DFT results

BiO2SeY in Cmcm (+2.4% (100) biaxial strain) was studied in PET-OMAD-S (machine-learned potential), where its strain energy equals 9.409 meV per atom and its mean in-plane stress σ_∥ (positive = tensile) equals 3.494 GPa.

Within r²SCAN, Ag2AlTi in P4/mmm (fixed TiCu2Al cell) is found to have a density of states N(E) averaged over approximately E_F ± 0.2 eV of 0.737 states/eV per atom and an average Fermi velocity of 4.451 10⁵ m/s.

Within r²SCAN+SOC, VPd3 in Pm-3m (+3% uniaxial strain along [001]) (remark: doubtful: the cells may be in different spin or electronic states, so their differences needn't come from the stated change) is found to have a density of states N(E) averaged over approximately E_F ± 0.2 eV of 1.060 states/eV per atom and a max. atomic spin moment m_s of 1.684 Bohr magnetons.

Al2Cu3Sr in P6/mmm was studied in r²SCAN+SOC, where its formation enthalpy equals -0.2 eV atom⁻¹.

Within GGA-PBEsol, NbMo2Si3C6 in P3m1 is found to have a formation enthalpy of 0.2 eV atom⁻¹.

AuNi2Sn in F-43m was studied in r²SCAN, where its formation enthalpy equals 0.1 eV atom⁻¹.

Within PBEsol+D3(BJ), C22H32Te4 in P-1 is found to have a calculated E_gap of 0.3 eV.

Within GGA-PBEsol, CdO2Pb4S12Sr4Zn in P-4 (remark: without LO-TO splitting) is found to have an ω_max(Γ) of 507 cm⁻¹.

Within PBEsol+D3, C4Se6 in P2_1/c (pressure: 1 GPa) is found to have a calculated E_gap of 1.1 eV.

C5HfTa2TiV in Pm (+1.6% (001) biaxial strain) was studied in r²SCAN, where its a-axis lattice constant equals 5.513 angstrom, its lattice parameter b equals 3.181 angstrom, its lattice parameter c equals 12.71 angstrom, its density equals 10.53 g cm⁻³, its mean distance to the closest neighbouring atom equals 2.179 angstrom and its distance from vanadium to the closest atom in its first coordination shell equals 2.033 angstrom.

Within PET-OMat-S (machine-learned potential), InMn4NiSe8 in F-43m (remark: without LO-TO splitting) is found to have an ω_max(Γ) of 239 cm⁻¹.

Within MACE-MPA-0 (machine-learned potential), Cu2HfIn2Ni2Ti in I-4 is found to have a polycrystalline shear modulus in the Voigt-Reuss-Hill approximation of 30.56 GPa, a Young's modulus (Voigt–Reuss–Hill average) of 82.55 GPa, a highest Γ-point phonon frequency of the simulation cell of 228.2 cm⁻¹, an energy difference ΔE with respect to the P-4m2 arrangement having 100% dissimilar-atom pairs of 110.7 meV per atom, a ν_VRH of 0.351 and a longitudinal sound speed in the polycrystalline material of 3.836 km/s.

Within r²SCANh+SOC, CuHg2InS4 in Pmn2_1 is found to have a calculated minimum direct band gap of 0.573 eV.

Al6PAs5 in R3 was studied in SCAN (remark: doubtful), where its conduction-band effective mass equals 0.31 m_e.

In3ScZr2 in Cmmm (-2.4% (010) biaxial strain) was studied in MACE-MPA-0 (machine-learned potential), where its strain energy equals 10.76 meV per atom and its mean in-plane stress σ_∥ (positive = tensile) equals -3.353 GPa.

Mg2O3Sn in P2/m was studied in rSCAN, where its median energy of optical excitations equals 2.566 eV.

Mg2MnN3 in P-1 (-2% [001] uniaxial strain) was studied in HSE, where its max. atomic spin moment m_s equals 1.693 Bohr magnetons.

La3RuSi in Pm-3m was studied in r²SCAN, where its cell volume per atom equals 31 Å^3/atom.

C4H12Br4FeAs in F-43m ([001]–[110] shear strain: +3%) was studied in HSE06+D3 (remark: doubtful: the result may have an error that comes from the set-up or the analysis), where its conduction-band effective mass equals 3.41 m_e.

In6AlSb7 in R3m was studied in r²SCAN, where its cell volume per atom equals 34 Å^3/atom.

HfO2Se2Zr in Pmm2 (pressure: 5 GPa) was studied in GGA-PBEsol, where its softest optical mode frequency at q = 0 (negative if unstable) equals 49.65 cm⁻¹.

Within PET-OMat-S (machine-learned potential), Ir12NiPt in P-1 is found to have an incompressibility of 316 GPa.

Cd2Pb2S3Se in R3m was studied in MACE-MPA-0+D3(BJ) (machine-learned potential), where its softest optical mode frequency at q = 0 (negative if unstable) equals 38.41 cm⁻¹.

AgCo4 in I4/m was studied in BLYP, where its density of states N(E) averaged over approximately E_F ± 0.2 eV equals 0.953 states/eV per atom, its DOS spin polarization near E_F equals -68.44 % and its max. atomic spin moment m_s equals 1.609 Bohr magnetons.